Crystal, Space group, Case, Method, Result
BaCuSn, #129, using the CaCuSn cell parameters, DFT-r2SCAN, average nearest-neighbor distance 2.790 Å; ⟨d⟩ from the Ba site to its 10 NNs 3.348 Å
2H-MoTe2, -, "+2.25% strain along [1-100], no Poisson relaxation", rev-vdW-DF2, average nearest-neighbor distance 2.742 Å; shortest center-to-vertex distance in the Te coordination polyhedron 2.742 Å; distance from tellurium to the furthest atom in its first coordination sphere 2.756 Å
ZnScGaSe3Te, #1, using the ZnAlGaSe3Te cell parameters, DFT-r2SCAN, average nearest-neighbor distance 2.452 Å; ⟨d⟩ from the Sc site to its 4 NNs 2.599 Å
Pb2ZnS3, #63, using the Pb2CdS3 cell parameters, DFT-HSE06, average nearest-neighbor distance 2.560 Å; ⟨d⟩ from the Zn site to its 6 NNs 2.752 Å
VZr3Ti2N6, #164, using the HfZr3Ti2N6 cell parameters, DFT-r2SCAN, average nearest-neighbor distance 2.209 Å; ⟨d⟩ from the V site to its 6 NNs 2.172 Å
Cu3Ti-type Cu3Sn, -, "+3% shear, axes [010] and [100]", DFT-r2SCAN, average nearest-neighbor distance 2.602 Å; shortest center-to-vertex distance in the Cu coordination polyhedron 2.578 Å
half-Heusler ZrRhBi, -, using the ZrRhSb cell parameters, DFT-r2SCAN, average nearest-neighbor distance 2.727 Å; ⟨d⟩ from the Bi site to its 4 NNs 2.727 Å
Mg2NF, I41/amd, "+2% biaxial strain in the (110) plane, other dimensions held", DFT-PBEsol, average nearest-neighbor distance 2.148 Å; shortest center-to-vertex distance in the Mg coordination polyhedron 2.148 Å; distance from magnesium to the furthest atom in its first coordination sphere 2.163 Å
Cs2TiF4Cl2, #12, "(001)-plane biaxial strain: +1.6%, cell clamped out of plane", DFT-PBEsol, average nearest-neighbor distance 2.249 Å; shortest center-to-vertex distance in the F coordination polyhedron 1.856 Å; distance from fluorine to the furthest atom in its first coordination sphere 1.856 Å
Ti7Ge, #200, using the V7Ge cell parameters, DFT-PBEsol, average nearest-neighbor distance 2.391 Å; mean first-shell distance at the Ti site 2.723 Å
CsRbBi2S4, #5, "+1.2% shear, axes [100] and [010]", DFT-HSE06, average nearest-neighbor distance 2.760 Å; shortest center-to-vertex distance in the Cs coordination polyhedron 3.479 Å; distance from cesium to the furthest atom in its first coordination sphere 3.516 Å
Ga2AlInAs3Sb, #8, "(100)-plane biaxial strain: +2%, cell clamped out of plane", DFT-r2SCAN, average nearest-neighbor distance 2.540 Å; shortest center-to-vertex distance in the Al coordination polyhedron 2.498 Å; distance from aluminum to the furthest atom in its first coordination sphere 2.647 Å
CdZnSc4O8, #216, using the CdZnIn4O8 cell parameters, DFT-r2SCAN, average nearest-neighbor distance 2.131 Å; ⟨d⟩ from the Sc site to its 6 NNs 2.154 Å
LiNbO3-type ZnTiO3, -, "-4.5% strain along [0001], no Poisson relaxation", DFT-r2SCAN, average nearest-neighbor distance 1.882 Å; shortest center-to-vertex distance in the Ti coordination polyhedron 1.858 Å; distance from titanium to the furthest atom in its first coordination sphere 1.858 Å
MoO3, #173, "(10-10)-plane biaxial strain: +2.4%, cell clamped out of plane", DFT-r2SCAN, average nearest-neighbor distance 1.755 Å; shortest center-to-vertex distance in the Mo coordination polyhedron 1.753 Å; distance from molybdenum to the furthest atom in its first coordination sphere 1.758 Å
Mo2TiTe6, #12, using the Zr2TiTe6 cell parameters, r2SCAN+rVV10, average nearest-neighbor distance 2.752 Å; ⟨d⟩ from the Mo site to its 6 NNs 2.820 Å
Ir2CoNi, #12, "+1.5% strain along [100], no Poisson relaxation", DFT-r2SCAN, average nearest-neighbor distance 2.610 Å; shortest center-to-vertex distance in the Ir coordination polyhedron 2.610 Å; distance from iridium to the furthest atom in its first coordination sphere 2.667 Å
LaYV2O8, #82, "(100)-plane biaxial strain: -3%, cell clamped out of plane", DFT-r2SCAN, average nearest-neighbor distance 1.819 Å; shortest center-to-vertex distance in the O coordination polyhedron 1.706 Å; distance from oxygen to the furthest atom in its first coordination sphere 1.711 Å
BaS3, #113, "(001)-plane biaxial strain: +1.5%, cell clamped out of plane", DFT-HSE06, average nearest-neighbor distance 2.359 Å; shortest center-to-vertex distance in the S coordination polyhedron 2.061 Å; distance from sulfur to the furthest atom in its first coordination sphere 2.061 Å
In2GaPAs2, P3m1, on the lattice of In2GaPSb2, DFT-r2SCAN, average nearest-neighbor distance 2.643 Å; ⟨d⟩ from the As site to its 4 NNs 2.689 Å
AuAgCl6, #149, "+1.12% shear, axes [0001] and [1-100]", DFT-r2SCAN, average nearest-neighbor distance 2.407 Å; shortest center-to-vertex distance in the Cl coordination polyhedron 2.378 Å; distance from chlorine to the furthest atom in its first coordination sphere 2.642 Å
Lu2Zr2O7, #227, using the La2Zr2O7 cell parameters, DFT-HSE06, average nearest-neighbor distance 2.181 Å; ⟨d⟩ from the Lu site to its 8 NNs 2.530 Å
Ca3AlO4F, I4/mcm, on the lattice of Sr3AlO4F, DFT-r2SCAN, average nearest-neighbor distance 2.114 Å; mean first-shell distance at the Ca site 2.670 Å
In2GaAl2As5, #160, using the In2GaAl2P5 cell parameters, DFT-r2SCAN, average nearest-neighbor distance 2.405 Å; ⟨d⟩ from the As site to its 4 NNs 2.447 Å
Sb3Ga2N4As, #160, using the In3Ga2N4As cell parameters, DFT-r2SCAN, average nearest-neighbor distance 2.090 Å; mean first-shell distance at the Sb site 2.185 Å
BeCd4Se5, #82, using the BeHg4Se5 cell parameters, DFT-r2SCAN, average nearest-neighbor distance 2.465 Å; ⟨d⟩ from the Cd site to its 4 NNs 2.667 Å
Ba4PbTeSe4, #87, using the Sr4PbTeSe4 cell parameters, DFT-r2SCAN, average nearest-neighbor distance 3.120 Å; ⟨d⟩ from the Ba site to its 6 NNs 3.186 Å
Li2CdGeSe2Te2, #42, "(010)-plane biaxial strain: +2%, cell clamped out of plane", DFT-HSE06, average nearest-neighbor distance 2.538 Å; shortest center-to-vertex distance in the Cd coordination polyhedron 2.776 Å; distance from cadmium to the furthest atom in its first coordination sphere 2.834 Å
SrCuO2, #123, using the SrAgO2 cell parameters, DFT-r2SCAN, average nearest-neighbor distance 2.249 Å; ⟨d⟩ from the Cu site to its 4 NNs 2.101 Å
Mg2Zn2STe2Se, #6, using the Cd2Zn2STe2Se cell parameters, DFT-r2SCAN, average nearest-neighbor distance 2.529 Å; ⟨d⟩ from the Mg site to its 4 NNs 2.679 Å
GeSi3, #10, "(010)-plane biaxial strain: -1.5%, cell clamped out of plane", DFT-HSE06, average nearest-neighbor distance 2.336 Å; shortest center-to-vertex distance in the Si coordination polyhedron 2.306 Å; distance from silicon to the furthest atom in its first coordination sphere 2.383 Å
CuZn2Ga, P63/mmc, on the lattice of RhZn2Ga, DFT-r2SCAN, average nearest-neighbor distance 2.511 Å; ⟨d⟩ from the Cu site to its 11 NNs 2.650 Å